Simulation summary

r2SCAN predicts that the Ti–vacancy complex (Ti_{Hf}–v_{O}) in monoclinic HfO2 (ground-state configuration in each charge state) (remark: the supercell may bias an open shell's anisotropy; not checked against measurements) has a slope of the formation energy with tensile biaxial strain in the (001) plane (charge +1, Fermi level at the valence band top) of 86 meV/% and a slope of the formation energy with tensile strain under uniaxial stress along [100] (charge +1, Fermi level at the valence band top) of 39 meV/%.

rev-vdW-DF2 gives a supported W_6 cluster on bare hex-La2O3(0001) (non-reacted adsorption configuration) (remark: the same calculation in r2SCAN+rVV10 missed its lab check; rests on an intact structure that is metastable against reacting with the surface; the program warned about an electronic state; the flat form isn't level) an energy of the heaped or upright form less the flat-lying form of -0.71 eV.

r2SCAN predicts that an O atom (bonded to 2 Ga; 1.65 Å from the defect) at interstitial H (charge +1; as a hydroxyl; nearest metals Zn at 2.3 Å, Ga at 2.4 Å, Zn at 2.5 Å, Ga at 2.7 Å and Ga at 3.2 Å) in amorphous oxide of Ga and Zn in the atomic ratio 2:1 (remark: not checked against measurements; a learned potential made the glass; includes a lasting rearrangement of the glass; without the cell's charged background, about 0.2 eV higher per unit of positive charge; with the core hole its sign may differ) has an initial-state O 1s binding-energy shift (relative to its element's mean in the defect-free film) of -0.47 eV and an initial-state O 1s binding-energy shift (relative to the same atom without the defect) of 0.19 eV.

r2SCAN+rVV10 gives the reaction PH3(g) → PH2* + H* (dissociative adsorption; PH2 goes to the Ga atom and H to the N atom) at two bonded surface atoms (bare Ga and bare N) on bare GaN(11-20) (slab area 1.14 nm² per cell) (remark: its k-points omit Γ, so the gap may be too wide) a highest occupied level of the slab (before the step, relative to vacuum) of -6.22 eV and a lowest unoccupied level of the slab (before the step, relative to vacuum) of -3.12 eV.